DFT results

amorphous Ga-Zn oxide (Ga:Zn = 2:1), O atom (bonded to 2 Ga; 1.65 Å from the defect) at interstitial H (charge +1; as a hydroxyl; nearest metals Zn at 2.3 Å, Ga at 2.4 Å, Zn at 2.5 Å, Ga at 2.7 Å and Ga at 3.2 Å) by r2SCAN (remark: not checked against measurements; a learned potential made the glass; includes a lasting rearrangement of the glass; without the cell's charged background, about 0.2 eV higher per unit of positive charge; with the core hole its sign may differ) => initial-state O 1s binding-energy shift (relative to its element's mean in the defect-free film) -0.47 eV, initial-state O 1s binding-energy shift (relative to the same atom without the defect) 0.19 eV